Computed values

compound; symmetry; system; method; remark; E_vac − E_VBM [eV]
Li₂TeCl₆; P3̄1m, #162; two-dimensional (2D) nanosheet, 1 layer; r2SCAN+D3(BJ)-ATM; -; 7.59
HfZrTi2Se8; C2/m; sheet, 2 layers; MS-PBEl; -; 5.36
Pb3CdSnTe5; Cm; (010) surface, 6.7 Å film; hybrid DFT (HSE06); -; 4.86
MoO2Cl2; -; H substituting for O (site 2 of 2) in a sheet, 1 in 8; HSEsol; -; 7.22
14H-PbI2; P3m1; sheet, 1 layer; TASK; -; 6.79
Na₂ZnPH; P2₁/m, #11; (010) facet, 9.9 Å film; r2SCAN+D3(BJ)-ATM; -; 4.18
Ga4Se3S; C2/m; sheet, 1 layer; r2SCAN+rVV10; doubtful; 6.12
Pb5Se2Te3; Immm; (100) surface, 8.9 Å film; WC; doubtful: the cells may differ in a second way, such as a distortion that only some of them made, so their differences needn't come from the stated change; 4.64
Pb₆Se₅Te; C2/m, #12; (010) facet, 19.6 Å film; DFT (PBEsol); -; 4.47
InB₄Sb₅; Imm2, #44; (100) facet, 3.7 Å film; HSE12; doubtful: this k-mesh is coarse for a metal; 5.48
Sc₂S₂Se; Immm, #71; (100) facet, 7.4 Å film; HSE12s; -; 5.67
Ga₄AlP₅; R3m, #160; (112̄0) facet, 3.8 Å film; AM05; -; 5.56
Ge₂STe; P2₁/m, #11; (100) facet, 11.5 Å film; DFT (r2SCAN); -; 4.73
TaMoReSe6; Cm; sheet, 3 layers; r2SCAN+rVV10; doubtful; 5.06
Mg₂SeI₂; -; sulfur substitutional on selenium (S(Se)) in a sheet, 1 in 7; WC; -; 6.14
LaFeF₆; Fm3̄m, #225; (001) facet, 4.3 Å film; PBEsol+U+SOC; -; 7.25
Ba₂TiSe₄; I4/mmm, #139; (100) facet, 7.4 Å film; optB88-vdW; doubtful: the cell's symmetry or starting geometry may have kept it from a lower structure; 4.36
RbCdIrCl₆; P312, #149; (112̄0) facet, 6.5 Å film; hybrid DFT (HSE06); -; 7.19
Sr₂MgBi₂; Cmc2₁, #36; (100) facet, 9.7 Å film; hybrid DFT (HSE06); -; 3.91
iron trialuminide; P4₂/mnm, #136; (001) facet, 12.6 Å film; HLE17; -; 4.57
La₂LuScO₆; P6̄m2, #187; (112̄0) facet, 7.5 Å film; DFT (PBEsol); -; 4.57
La₂NiZnO₆; R3̄, #148; (112̄0) facet, 5.5 Å film; DFT (r2SCAN); -; 6.31
Cd₅SSe₄; I4̄, #82; (100) facet, 19.1 Å film; DFT (PBEsol); -; 5.57
xenotime holmium phosphate; -; (110) facet, 4.9 Å film; hybrid DFT (HSE06); -; 8.54